First-principles data

We ran optB88-vdW//rev-vdW-DF2 on the reaction Ru(PhEt)(chd)* → Ru(cyclo[CH2CHCHCHCHCH])(PhEt)* + H* on Ru(0001) precovered with 5.0 O per nm² (1.59 nm² cell, PhEt: ethylbenzene, chd: 1,3-cyclohexadiene) (remark: the same calculation in rev-vdW-DF2 missed its lab check on clean surfaces' barriers; any barrier to entering the layer is left out) and found that its E<sub>TS</sub> relative to the gas-phase reactant is -0.43 eV. We ran r2SCAN+rVV10//rev-vdW-DF2 on MoOCl<sub>4</sub>* → MoCl<sub>4</sub>* + O* on Mo(111) (remark: the same calculation in rev-vdW-DF2 missed its lab check; it probably has a faster way to split; only an estimate, as no saddle converged; a reactant or product has no intact minimum) and found that its E<sub>TS</sub> relative to the gas-phase reactant is -6.86 eV.